DFT results

Calculations on TaNbN2 (C2) (-2.4% uniaxial strain along [100]) with DFT-LDA (remark: doubtful) yield an electron band mass of 0.47 m₀.
With DFT (PBE), we obtain for Sc2GaBi3 (P-6m2) (-2.25% biaxial strain in the (11-20) plane) a perpendicular strain ε<sub>⊥</sub> along the (11-20) normal of 3.759 %.